Computed values

Crystal  Symmetry  System  Method  Result
RuGe8Te2  P-3m1  -  DFT (r2SCAN)  calculated density 5.95 g cm⁻³; formation energy ΔEcp relative to the most competing phases 78 meV per atom; atomization energy per atom 3.84 eV atom⁻¹; electronic DOS g(EF) 0.02 per eV per atom
Pt3Hg2Zn2  C2/m  -  DFT (LDA)  calculated density 15.97 g cm⁻³; electronic DOS g(EF) 0.23 per eV per atom
ordered Zr1.5Ti1.5Mo2Te1.5Se3.5S5  P1  -  r2SCAN+rVV10  calculated density 5.02 g cm⁻³; formation energy ΔEcp relative to the most competing phases 24 meV per atom; atomization energy per atom 5.00 eV atom⁻¹; electronic DOS g(EF) 0.13 per eV per atom
Tc1 Ti1 Zr1  P3m1  -  DFT (PBEsol)  calculated density 7.75 g cm⁻³; formation energy ΔEcp relative to the most competing phases 108 meV per atom; electronic DOS g(EF) 0.81 per eV per atom
HgMoO4  P2/c  -  r2SCAN+U  calculated density 7.66 g cm⁻³; formation energy ΔEcp relative to the most competing phases 39 meV per atom
Nd3 Pt3 Y4  P6_3mc  -  DFT (r2SCAN)  calculated density 8.13 g cm⁻³; formation energy ΔEcp relative to the most competing phases 17 meV per atom; electronic DOS g(EF) 1.07 per eV per atom
As2 In1 O1 Ti2  I4/mcm  -  DFT (r2SCAN)  calculated density 5.28 g cm⁻³; atomization energy per atom 4.61 eV atom⁻¹; electronic DOS g(EF) 0.535 per eV per atom
Ba2 O12 Si3 Ti2  P2_13  -  DFT (r2SCAN)  calculated density 4.31 g cm⁻³; formation energy ΔEcp relative to the most competing phases 32 meV per atom; atomization energy per atom 6.47 eV atom⁻¹
Bi2 O2 Se3 Sr2  C2/m  -  DFT (r2SCAN)  calculated density 6.42 g cm⁻³; formation energy ΔEcp relative to the most competing phases -53 meV per atom; atomization energy per atom 4.07 eV atom⁻¹
cubic perovskite RbMgF3  Pm-3m  -  DFT (r2SCAN)  calculated density 4.14 g cm⁻³; formation energy ΔEcp relative to the most competing phases -17 meV per atom; atomization energy per atom 4.56 eV atom⁻¹
silver orthosilicate  P4_2/n  -  DFT (r2SCAN)  calculated density 6.64 g cm⁻³; formation energy ΔEcp relative to the most competing phases -9 meV per atom; atomization energy per atom 4.16 eV atom⁻¹
C7 Ta6 Zr3  P-31m  -  DFT (r2SCAN)  calculated density 11.57 g cm⁻³; atomization energy per atom 8.18 eV atom⁻¹; electronic DOS g(EF) 0.40 per eV per atom
C3 Mg5 Nb2 O6 Ti2  P-3m1  -  DFT (r2SCAN)  calculated density 4.93 g cm⁻³; formation energy ΔEcp relative to the most competing phases 36 meV per atom; atomization energy per atom 6.13 eV atom⁻¹; electronic DOS g(EF) 0.12 per eV per atom
ScCuGaGe24Si32P5  P1  no spin  DFT (r2SCAN)  calculated density 3.66 g cm⁻³; atomization energy per atom 4.22 eV atom⁻¹
Bi2 Ca6 S9  P-31m  -  r2SCAN+rVV10  calculated density 3.80 g cm⁻³; formation energy ΔEcp relative to the most competing phases 39 meV per atom; atomization energy per atom 4.56 eV atom⁻¹
Re3 Tc1 V12  Cmmm  -  DFT (r2SCAN)  calculated density 9.78 g cm⁻³; formation energy ΔEcp relative to the most competing phases 2 meV per atom; atomization energy per atom 5.62 eV atom⁻¹; electronic DOS g(EF) 0.86 per eV per atom